HSE06 on r²SCAN geometries run on amorphous In-Ga-Zn-O (In:Ga:Zn = 2:1:1), O atom (bonded to 2 In and 2 Zn at 1.96 to 2.22 Å), defect-free, quenched sample 3 (remark: such values missed their lab check; a learned potential made the glass) finished: quadrupole coupling C_Q of ¹⁷O = 2.21 MHz
r2SCAN run on Ga2O3 with an amorphous structure, Ga atom (bonded to 4 O at 1.83 to 1.87 Å) (the 3rd highest in coupling of 3 such), defect-free, quenched sample 4 (remark: such values missed their lab check; a learned potential made the glass) finished: quadrupole coupling C_Q of ⁷¹Ga = 12.3 MHz, field-gradient asymmetry η = 0.17